Crystal, Space group, Method, Remark, Result, measured
rubidium metatitanate, "Cmce, orthorhombic", "HSE06 with spin-orbit coupling where it matters, averaged at 300 K, over all directions", -, mean hole mass in HSE06 35.76 mₑ, -
DyNO4, "Pcca, orthorhombic", r2SCANh, 4f moments left out, net magnetic moment 0.00 μB per atom, -
BiORa3, "Pm-3m, cubic", r2SCAN+rVV10, -, volume 35.0 Å³ per atom, -
InN2Sc3, "P6_3/mmc, hexagonal", r2SCAN, -, volume 15.2 Å³ per atom, -
Co2SiZn, "Fm-3m, cubic", r2SCAN, -, chroma C* 6; lightness L* 75.4; redness a* -1; yellowness b* 6; least plasma energy over polarisations 3.78 eV; ratio of the second-greatest to the greatest of the three principal plasma energies 1, -
Hg3MgS4, "I-42m, tetragonal", G0W0 with the Wannier-Mott model (from r2SCAN), with the binding by the Wannier-Mott model, theoretical optical gap by G0W0 and the Bethe-Salpeter equation 1.43 eV; energy of the lowest direct exciton by G0W0 and the Bethe-Salpeter equation 1.43 eV, -
TiW7, "P4/mmm, tetragonal", optB86b-vdW, -, formation energy -0.08 eV per atom, -
GeO5Sc2(001), "C2/c, monoclinic", r2SCAN+rVV10, perhaps lowered by a distortion, surface energy 1.28 J/m², -
Bi4CdGa4S, "R3m, rhombohedral", r2SCAN+rVV10, with spin-orbit coupling, energy above competing phases 44 meV/atom, -
Cr4MgMnO8, "F-43m, cubic", "r2SCAN+U, with HSE06's ε∞", -, "highest vibration at Γ, with the longitudinal shift 721 cm⁻¹", -
AgInSeTe, "I2_12_12_1, orthorhombic", "AMSET without the carriers' screening of phonons (r2SCAN's bands fitted to HSE06's, with spin-orbit coupling)", -, mobility of holes at 600 K by AMSET 26 cm²/(V s); peak power factor with holes at 600 K by AMSET 13.6 μW/(cm K²); Seebeck coefficient with 10¹⁹ holes per cm³ at 600 K by AMSET 387 μV/K; peak figure of merit with holes at 600 K for an assumed lattice 0.57; mobility of holes at 600 K by AMSET along the second-best axis 26 cm²/(V s); rate at which polar phonons scatter holes in the pure crystal at 600 K 88.4 per ps, -
perovskite yttrium chromite, -, r2SCAN+U, -, free path beyond which half of the heat is carried at 300 K by the Boltzmann equation in r2SCAN+U 62.5 nm; share of the heat-carrying phonons' scattering that is by four-phonon collisions at 300 K by the Boltzmann equation in r2SCAN+U 5.9 %, -
silver bismuth tungstate(110), "C2/m, monoclinic", r2SCAN, -, surface energy 0.34 J/m², -
low-temperature Ni3Sn2, -, r2SCAN, -, formation energy -0.21 eV per atom, "Ni3Sn2 (NiAs type, P63/mmc): formation enthalpy = -157 kJ/mol (298 K)"
AlB4Cr3, "Pmmm, orthorhombic", r2SCAN, the magnetic order is undecided, net magnetic moment 0.00 μB per atom, -
Ag2O11Ta4, "R-3c, rhombohedral", HSE06, -, volume 12.1 Å³ per atom, -